compound	space group	case	functional	remark	net spin magnetization integrated over the cell [μ_B]	largest on-site spin moment [μ_B]
Sn3SiO8	R-3, no. 148	Bi substitutional on Sn, 1 of 6 replaced	LAK	-	0.968	0.141
Al8P3As5	Pm, no. 6	neutral Al antisite on the As site (site 3 of 5), 32-atom simulation cell	r2SCAN	doubtful	0.222	0.021